CHOH on C6H6-precovered Mo(110) (1.7 C6H6/nm²), 1.75 nm² cell; RPBE//rev-vdW-DF2 (remark: the same calculation in rev-vdW-DF2 missed its lab check on clean surfaces; an adsorbed state may be short-lived; the clean surface's cell may differ in width); change in adsorbate binding energy from the clean surface (positive = weakened, negative = strengthened) 0.17 eV
RuCl4 on Zn-precovered Ru(0001) (15.7 Zn/nm²), 1.02 nm² cell; optB88-vdW//rev-vdW-DF2 (remark: the same calculation in rev-vdW-DF2 missed its lab check on clean surfaces; it may split as it lands); change in adsorbate binding energy from the clean surface (positive = weakened, negative = strengthened) 2.21 eV
SiCl4(ads) on (Co,Si)-terminated CoSi(100) (Si precoverage = 13.7 atoms/nm²), 1.17 nm² cell; RPBE//rev-vdW-DF2 (remark: the same calculation in rev-vdW-DF2 missed its lab check on clean surfaces; it binds differently on the clean surface); change in adsorbate binding energy from the clean surface (positive = weakened, negative = strengthened) -0.02 eV
SiH3 on dmap-precovered Ni/Si-terminated NiSi(111) (1.9 dmap/nm²), 1.54 nm² cell, dmap: 1-dimethylamino-2-propoxide; RPBE//rev-vdW-DF2 (remark: the same calculation in rev-vdW-DF2 missed its lab check on clean surfaces; the layer has a lower arrangement that the search missed; the clean surface's cell may differ in width); change in adsorbate binding energy from the clean surface (positive = weakened, negative = strengthened) 0.35 eV